Simulation summary

When rhombohedral ordered In0.25Ga0.25Al0.5Sb (space group R3m) is calculated with PBEsol, the E_f is -0.09 eV atom⁻¹.
When monoclinic SnS2O8 (space group C2/m) (under 1 GPa) is calculated with r2SCAN+rVV10 (remark: doubtful), the harmonic mean of the directional hole effective masses is 4.727 m₀.